{"compound": "interstitial H in amorphous In-Ga-Zn oxide (In:Ga:Zn = 3:1:2)", "method": "HISS", "remark": "a learned potential made the glass; not checked against measurements; leaves out levels buried in the valence band; some of its traps are shallow in r2SCAN, and may ionise in a larger cell", "standard deviation over sites of the filled Kohn-Sham defect level (charge -1, as a hydroxyl beside two trapped electrons) [eV]": 0.46}
{"compound": "thermal ALD of RhSi on Si-terminated MnP-type RhSi(011) (axes b < a < c) from Rh(acac)(CO)2, then Si2H6", "system": "doses: 10 Pa for 2 s then 100 Pa for 10 s, with 5 s purges, acac: acetylacetonate", "method": "a mean-field microkinetic model on rev-vdW-DF2 (worse than guessing on published processes)", "remark": "this model missed its lab check; growth from the precursor alone may be false; the precursor already loosens a ligand as it lands; the model has no sink for the precursor's carbon, so any that stays limits growth; no growth of RhSi, with solid SiO2 favoured; that may be false, as this functional puts deposition too far uphill", "net growth per cycle (GPC) of Rh at 200 °C [atoms/nm²]": 0.00, "net growth per cycle (GPC) of Si at 200 °C [atoms/nm²]": 0.00, "net growth per cycle (GPC) of Rh at 300 °C [atoms/nm²]": 0.00, "net growth per cycle (GPC) of Si at 300 °C [atoms/nm²]": 0.00}
{"compound": "bare a-HfO₂ slab", "system": "reaction Hf(hfac)2* + Hhfac(g) → Hf(hfac)3* + H* (on O) at a top Hf atom (originally bonded to 5 O), cell area 1.19 nm²", "method": "ωB97M-V//r2SCAN+rVV10", "remark": "not checked against measurements; a state may be metastable; crowded by its periodic images; one patch of a glass that a learned potential made", "ΔE_uptake of the ligand [eV]": -1.56}
{"compound": "gaseous MoO2Br", "system": "name: bromodioxomolybdenum", "method": "r2SCAN-D4//ωB97X-D3(BJ)", "remark": "not checked against measurements", "ionization energy without geometry relaxation [eV]": 9.35, "AIE [eV]": 9.08, "VEA [eV]": 2.01}
{"compound": "α-alumina", "space_group": "R3̄c, No. 167", "system": "Al-site Fe, charge -1, spin 2, about C1 symmetry, nucleus: Al with 6 O at 1.82 to 1.99 Å, 3.16 Å from the atom with the most spin", "method": "DD-PBE0 on HSE06 geometries", "remark": "the isotropic part lacks core polarization", "²⁷Al isotropic hyperfine coupling constant [MHz]": 1.42, "axial hyperfine coupling constant b of ²⁷Al with A∥ = a + 2b [MHz]": 0.65}
{"compound": "loss of one F atom from adsorbed ZnF₂ to the Rh(111) surface, leaving ZnF* and F*", "method": "harmonic transition-state theory on r2SCAN+rVV10//rev-vdW-DF2", "remark": "the same calculation in rev-vdW-DF2 missed its lab check on barriers; the slab's lower magnetic state isn't used", "base-10 logarithm of the forward reaction rate constant in s⁻¹ at 200 °C": 11.2, "base-10 logarithm of the forward reaction rate constant in s⁻¹ at 300 °C": 11.5, "base-10 logarithm of the forward reaction rate constant in s⁻¹ at 400 °C": 11.7, "log10 of the reverse reaction rate per site in s⁻¹ at unit coverages and 300 °C": 10.8, "log₁₀ of the surface reaction probability per collision from the gas phase at 300 °C": 0.0}
{"compound": "bare (010) surface of NiSi (space group Pnma, b < a and b < c)", "system": "intact adsorbed CoCp(CO)2, 0.89 nm⁻² coverage", "method": "r2SCAN on r2SCAN+rVV10 geometries", "remark": "the thin slab distorts; the surface is metastable, as it has a lower form; partly dissociated, with a bond stretched by over 18%; a bond of the surface opens", "surface work function in the presence of the adsorbate [eV]": 4.53}
{"compound": "loss of one H atom from adsorbed Ti(NH₂)Cl to the N/Ti-terminated TiN(100) surface, leaving Ti(NH)Cl* and H*", "method": "harmonic transition-state theory on optB88-vdW//rev-vdW-DF2", "remark": "the same calculation in rev-vdW-DF2 missed its lab check on barriers; the barrier may be too low, as DFT didn't follow the whole path", "base-10 logarithm of the forward reaction rate constant in s⁻¹ at 200 °C": 5.4, "base-10 logarithm of the forward reaction rate constant in s⁻¹ at 300 °C": 6.7, "base-10 logarithm of the forward reaction rate constant in s⁻¹ at 400 °C": 7.6, "log10 of the reverse reaction rate per site in s⁻¹ at unit coverages and 300 °C": 10.2}
{"compound": "a regular C-C bond near the interface of SiO2 on the polar faces of 4H-SiC (model 4)", "system": "1.1 Å into the 4H-SiC from interface 1, the Si face, (0001), of 4H-SiC against SiO2, at a site bonded to 1 C + 3 Si, Fermi level at the VBM of 4H-SiC", "method": "r²SCAN", "remark": "one site in one model; not checked against measurements", "energy to form charge state 0 from the neutral as-built site [eV]": 0.00, "energy to form charge state -1 from the neutral as-built site [eV]": 3.75}
{"compound": "amorphous SiO2 with 4.1 OH per nm²", "system": "reaction O-H* + O-AlMeCl* → (O)2AlCl* + CH4 (later ligand exchange; following O-H* + AlMe2Cl → O-AlMeCl* + CH4; the grafted Al is bonded to one O and one OH of the surface), 1.45 nm² cell", "method": "ωB97M-V//r2SCAN+rVV10", "remark": "r2SCAN+rVV10 missed its lab check on barriers; one patch of a glass that a learned potential made", "barrier height [eV]": 1.45, "reverse activation barrier measured from the adsorbed final state [eV]": 1.66}
{"compound": "oxygen vacancy in 1:4:1 amorphous In-Ga-Zn oxide (In:Ga:Zn cation ratio)", "system": "sample #5, 174 atoms", "method": "HISS", "remark": "a learned potential made the glass; not checked against measurements", "CTL (+2/0) depth from the CBM, most stable site at each charge [eV]": 0.42}
{"compound": "F on O's site in amorphous InGaZnO4 of low density (4.75 g/cm³)", "system": "at an O site originally bonded to Ga at 1.82 Å, In at 2.06 Å, In at 2.11 Å, Fermi level at the conduction band minimum, against ½F2 and ½O2", "method": "HISS", "remark": "a learned potential made the glass; not checked against measurements; one site in one model; the ion has left its site, so it's more like an interstitial near a neutral vacancy", "energy required to form the defect in charge state -1 [eV]": 0.59}
{"compound": "bixbyite indium oxide", "system": "In-site vanadium, most stable configuration of each charge state", "method": "DD-r2SCAN", "remark": "not checked against measurements", "relaxation volume in charge state 0 [Å³]": -6.6}
{"compound": "MoBr₄(ads) → MoBr₃(ads) + Br(ads) on Mo(110) at a N precoverage of 8.0 nm⁻²", "system": "A = 1.12 nm²", "method": "harmonic transition-state theory on r2SCAN+rVV10//rev-vdW-DF2", "remark": "the same calculation in rev-vdW-DF2 missed its lab check on clean surfaces' barriers; an adsorbed state may be short-lived; the saddle has no imaginary mode on a rigid slab; the layer rearranges into a higher form than its reference, and a lower one may exist", "log10 of the reverse reaction rate per site in s⁻¹ at unit coverages and 300 °C": 5.8}
{"compound": "SiH₃SiH on the Si-terminated (021) facet of TiSi₂ in the C49 structure (axis convention a < c < b)", "method": "RPBE//rev-vdW-DF2", "remark": "the same calculation in rev-vdW-DF2 missed its lab check", "ΔE_f [SiH₄(g)/H₂(g) reference] [eV]": -0.10}
{"compound": "a regular Zn-O bond near the interface of amorphous HfO2 on amorphous InGa3Zn2O8", "system": "0.3 Å into the amorphous HfO2 from interface 1, total charge 0, reaction: Zn-O + H2 → Zn-H + H-O", "method": "r2SCAN+rVV10", "remark": "one path at one site in one model; the bonds that change differ from those named; not checked against measurements", "initial-state energy, E_IS, with the lone neutral site and H₂ in the gas phase as the energy zero [eV]": 0.57, "relative energy of the transition state (zero: separated neutral site and H₂ gas molecule) [eV]": 0.63}